DFT results

Task: estimate the B2GP-PLYP-D3(BJ)//ωB97X-D3(BJ) result for the gas-phase ion-pair formation e⁻ + nPrCOOH → CH3CH2CH2CO⁺ + OH⁻ + e⁻ (parent molecule: butyric acid) (remark: not checked against measurements).
Answer: thermochemical threshold energy at 0 K 9.41 eV

Q: What does CCSD(T)//ωB97X-D3(BJ) give for the gas-phase dissociative ionization e⁻ + AlOF → AlF + O⁺ + 2 e⁻ (remark: not checked against measurements)?
A: The thermochemical threshold energy at 0 K is 17.65 eV.

Q: What does r2SCAN-D4//ωB97X-D3(BJ) give for the gas-phase dissociative ionization e⁻ + Cu(nacnac)(NH3) → Cu(NH3)⁺ + nacnac + 2 e⁻ (nacnac: N,N'-dimethyl-2,4-pentanediiminato) (remark: not checked against measurements)?
A: The thermochemical threshold energy at 0 K is 9.84 eV.

Q: What does B2GP-PLYP-D3(BJ)//ωB97X-D3(BJ) give for the gas-phase dissociative electron attachment e⁻ + HfF2(OH)2 → HfF(OH)2⁻ + F (remark: not checked against measurements)?
A: The thermochemical threshold energy at 0 K is 6.24 eV.

Task: estimate the ωB97M-V//ωB97X-D3(BJ) result for the gas-phase dissociative ionization e⁻ + GaMe(NH3) → GaMe + NH3⁺ + 2 e⁻ (remark: not checked against measurements).
Answer: thermochemical threshold energy at 0 K 10.41 eV

Q: What does ωB97M-V//ωB97X-D3(BJ) give for the gas-phase dissociative electron attachment e⁻ + GeMe(SiH3) → Ge(SiH3)⁻ + CH3 (remark: not checked against measurements)?
A: The thermochemical threshold energy at 0 K is 1.09 eV.

Q: What does ωB97M-V//ωB97X-D3(BJ) give for the gas-phase ion-pair formation e⁻ + Al(vinyl)Cl → AlCl⁻ + C2H3⁺ + e⁻ (remark: not checked against measurements)?
A: The thermochemical threshold energy at 0 K is 10.09 eV.

Task: estimate the CCSD(T)//ωB97X-D3(BJ) result for the gas-phase dissociative electron attachment e⁻ + AlPhCl2 → AlPhCl⁻ + Cl (remark: not checked against measurements).
Answer: thermochemical threshold energy at 0 K 3.29 eV

Q: What does B2GP-PLYP-D3(BJ)//ωB97X-D3(BJ) give for the gas-phase electron-impact dissociative ionization WO₂Br + e⁻ → O⁺ + WOBr + 2e⁻ (remark: not checked against measurements)?
A: The thermochemical threshold energy at 0 K is 20.96 eV.

Task: estimate the B2GP-PLYP-D3(BJ)//ωB97X-D3(BJ) result for the AlH₂⁻ + F dissociation channel of electron attachment to an isolated AlH₂F molecule (remark: not checked against measurements).
Answer: thermochemical threshold energy at 0 K 5.84 eV

Task: estimate the r2SCAN-D4//ωB97X-D3(BJ) result for the gas-phase dissociative ionization e⁻ + SnH(NH2)2 → Sn(NH2)2 + H⁺ + 2 e⁻ (remark: not checked against measurements).
Answer: thermochemical threshold energy at 0 K 14.77 eV

Q: What does r2SCAN-D4//ωB97X-D3(BJ) give for the gas-phase dissociative electron attachment e⁻ + BaMe → Ba + CH3⁻ (remark: not checked against measurements)?
A: The thermochemical threshold energy at 0 K is 2.17 eV.

Q: What does r2SCAN-D4//ωB97X-D3(BJ) give for dissociative ionization of gaseous IrO(OH)₂ by electron impact to give IrO(OH) + OH⁺ + 2 e⁻ (remark: not checked against measurements)?
A: The thermochemical threshold energy at 0 K is 16.23 eV.

Task: estimate the r2SCAN-D4//ωB97X-D3(BJ) result for the gas-phase dissociative electron attachment e⁻ + YMe2(OH) → YMe2 + OH⁻ (remark: not checked against measurements).
Answer: thermochemical threshold energy at 0 K 3.62 eV

Task: estimate the r2SCAN-D4//ωB97X-D3(BJ) result for dissociative electron capture by gaseous Ni(CO)(PH₃) to form the Ni(CO)⁻ anion and neutral PH₃ (remark: not checked against measurements).
Answer: thermochemical threshold energy at 0 K 0.86 eV

Q: What does B2GP-PLYP-D3(BJ)//ωB97X-D3(BJ) give for the gas-phase dissociative ionization e⁻ + CH2NMe2 → MeN=CH2⁺ + CH3 + 2 e⁻ (parent molecule: dimethylaminomethyl radical) (remark: not checked against measurements)?
A: The thermochemical threshold energy at 0 K is 9.80 eV.